Computed values

Mn4Co5Ga (P4/mmm, tetragonal), (100) face by DFT-r2SCAN => specific surface energy 2.2 J/m2